First-principles data

Hg2Pb3Se3Te2 (space group #8) by r2SCAN -> ΔE_f -0.38 eV per atom